Computed values

At the r2SCAN on r2SCAN+rVV10 geometries level, intact adsorbed MoO2Cl2 on Si(100)-(2×1):H,NH2 with one of each on every dimer and all NH2 along the same edge of the row (surface coverage 0.85 nm⁻²) (remark: at best metastable, as a reacted form is lower) shows a vacuum-level shift upon adsorption (vs. the adsorbate-free surface) of 1.16 eV.
According to r2SCAN on r2SCAN+rVV10 geometries, reacted Sn(NMe2)4 (split into C7H21N3Sn (with CH3 from the slab, with no bond to the surface) and C2H6N (on Si)) on α-cristobalite SiO2(101) slab with 4.9 Si-bound CH3 per nm² of surface (surface coverage 0.61 nm⁻²) (remark: other products may be lower) has a vacuum-level shift upon adsorption (vs. the adsorbate-free surface) of -0.05 eV.
According to r2SCAN on r2SCAN+rVV10 geometries, intact adsorbed benzaldehyde on hydroxylated monoclinic HfO2(-111), with 2.3 terminal OH and 2.3 bridging OH per nm² (coverage 0.76 per nm²) has a vacuum-level shift upon adsorption (vs. the adsorbate-free surface) of -0.90 eV.
At the r2SCAN on r2SCAN+rVV10 geometries level, intact adsorbed acetylacetone (enol) on clean (-111)-oriented monoclinic ZrO2 surface (surface coverage 0.75 nm⁻²) (remark: at best metastable, as a reacted form is lower) shows a vacuum-level shift upon adsorption (vs. the adsorbate-free surface) of -0.21 eV.
According to r2SCAN on r2SCAN+rVV10 geometries, reacted H2S (split into SH (with no bond to the surface) and H (on N)) on AlN(10-10), with one NH2 on each top Al and one H on each top N (coverage 1.08 per nm²) (remark: other products may be lower) has a vacuum-level shift upon adsorption (vs. the adsorbate-free surface) of 0.90 eV.
At the r2SCAN on r2SCAN+rVV10 geometries level, intact adsorbed SiMe3(NMe2) on bare MgO(100) surface (surface coverage 0.71 nm⁻²) shows a vacuum-level shift upon adsorption (vs. the adsorbate-free surface) of -0.43 eV.
According to r2SCAN on r2SCAN+rVV10 geometries, reacted HBr (split into Br (with no bond to the surface) and H (on N)) on β-Si3N4(0001) with 6.0 NH2 and 6.0 NH per nm² (coverage 0.67 per nm²) (remark: other products may be lower) has a vacuum-level shift upon adsorption (vs. the adsorbate-free surface) of 1.27 eV.
According to r2SCAN on r2SCAN+rVV10 geometries, intact adsorbed SiCl4 on bare a-InGaZnO4 surface (surface coverage 0.86 nm⁻²) (remark: one small patch, and a learned potential made the glass; at best metastable, as a reacted form is lower) has a vacuum-level shift upon adsorption (vs. the adsorbate-free surface) of 0.38 eV.
According to r2SCAN on r2SCAN+rVV10 geometries, reacted GaMe3 (split into C2H6Ga (on O) and CH3 (on Zn)) on hydroxylated wurtzite ZnO(0001), with 5.6 bridging OH per nm² (coverage 0.92 per nm²) (remark: the slab has an unscreened polarization field; other products may be lower) has a vacuum-level shift upon adsorption (vs. the adsorbate-free surface) of 1.06 eV.
At the r2SCAN on r2SCAN+rVV10 geometries level, reacted HBr (split into Br (with no bond to the surface) and H (on O)) on Al2O3 (amorphous, 7.2 surface OH per nm²) (surface coverage 0.90 nm⁻²) (remark: one small patch, and a learned potential made the glass; the surface is metastable, as it has a lower form; other products may be lower) shows a vacuum-level shift upon adsorption (vs. the adsorbate-free surface) of 0.04 eV.
According to r2SCAN on r2SCAN+rVV10 geometries, reacted acetic acid (split into C2H3O2 (on La) and H (on O)) on hexagonal La2O3 with a bare (0001) surface (surface coverage 0.83 nm⁻²) (remark: other products may be lower) has a vacuum-level shift upon adsorption (vs. the adsorbate-free surface) of -0.20 eV.
At the r2SCAN on r2SCAN+rVV10 geometries level, reacted H2O2 (split into O (on Si), OH (on Si) and H2O (with OH from the slab, with no bond to the surface)) on Si0.5Ge0.5(100) with all dimers as OH–Si–Ge–H, alternating in orientation along the row (surface coverage 0.82 nm⁻²) (remark: one random arrangement of the alloy; other products may be lower) shows a vacuum-level shift upon adsorption (vs. the adsorbate-free surface) of 0.32 eV.